Simulation summary

Cl substituting for Rh at the Σ5 (310)[001] symmetric tilt grain boundary in CsCl-type RhAl, substituting for Rh 1.2 Å from the boundary plane, one solute atom per 0.84 nm²
functional: DFT-r2SCAN
remark: not checked against measurements; the solute relaxes over 1 Å off that site
segregation energy relative to a substitutional site in bulk RhAl (negative = favorable segregation): -1.98 eV